We ran hybrid DFT (HSE06) on monoclinic CoLaN3 [P2_1/c] (temperature: 300) (remark: without scattering by spins) and found that its κph at 300 K along the most thermally conductive direction, from the BTE at the HSE06 level is 4.14 W/(m·K), its isotropic average of κl at 300 K in the absence of isotopic disorder (HSE06 Boltzmann transport calculation) is 2.83 W/(m·K), its 300 K lattice thermal conductivity (LTC) along a from the Peierls–Boltzmann equation using HSE06 is 4.13 W/(m·K), its lattice thermal conductivity κb at 300 K from HSE06 BTE calculations is 2.18 W/(m·K) and its κL along c at 300 K (HSE06, phonon BTE) is 2.22 W/(m·K).

When monoclinic GeMoO4 [C2/m] (temperature: 300) is calculated with hybrid DFT (HSE06) (remark: without scattering by spins), the κph at 300 K along the most thermally conductive direction, from the BTE at the HSE06 level is 31.72 W/(m·K), the isotropic average of κl at 300 K in the absence of isotopic disorder (HSE06 Boltzmann transport calculation) is 30.04 W/(m·K), the 300 K lattice thermal conductivity (LTC) along a from the Peierls–Boltzmann equation using HSE06 is 25.15 W/(m·K), the lattice thermal conductivity κb at 300 K from HSE06 BTE calculations is 31.72 W/(m·K) and the κL along c at 300 K (HSE06, phonon BTE) is 29.52 W/(m·K).